Simulation summary

We ran DFT (r2SCAN) on Ag1 K1 in R$\bar{3}$m and found that its magnetic moment is 0.0 μB per atom. We ran DFT (r2SCAN) on Lu8Y7TiO18(O2)7 in P1 and found that its magnetic moment is 0.0 μB per atom.